According to harmonic transition-state theory on RPBE//rev-vdW-DF2, SiN(C(CH3)(NCH3))(CH3)* → Me-amd* + Si* on Ru(10-15) (Me-amd: N,N'-dimethylacetamidinate) has a log10 of the forward rate constant in s⁻¹ (200 °C) of 6.3, a log10 of the forward rate constant in s⁻¹ (300 °C) of 7.4, a log10 of the forward rate constant in s⁻¹ (400 °C) of 8.2 and a log10 of the backward rate constant in s⁻¹ (300 °C, per site at unit coverages) of 5.2.